First-principles data

Task: estimate the r²SCAN molecular dynamics result for the recoil ejection of Cl from the surface of amorphous HfO2 with 6.7 OH per nm², then modified (added HCl: 0.8 per nm²) (Cl bonded to 1 surface Hf atom and 1.27 Å lower than the highest atom, initial velocity along the outward normal, 1.19 nm² supercell, T = 0 K) (remark: not checked against measurements; a learned potential made the glass).
Answer: estimated asymptotic outward kinetic energy of Cl for an initial recoil energy of 8.343 eV 1.90 eV